Simulation summary

We ran r2SCAN+rVV10 on the reaction O-W(NtBu)2(NMe2)* → O-WH(NtBu)2* + MeN=CH2 (β-hydride elimination; following O-H* + W(NtBu)2(NMe2)2 → O-W(NtBu)2(NMe2)* + HNMe2; the grafted W is bonded to one O of the surface) on α-cristobalite SiO2(101) with 4.9 single silanols per nm² (1.63 nm² cell) (remark: charges from the smooth valence density) and found that its AIM charge of the reacting W atom in the transition structure is 2.42 e, its AIM charge of the reacting C atom in the transition structure is 0.64 e, its AIM charge of the reacting N atom in the transition structure is -1.34 e and its AIM charge of the reacting H atom in the transition structure is -0.39 e.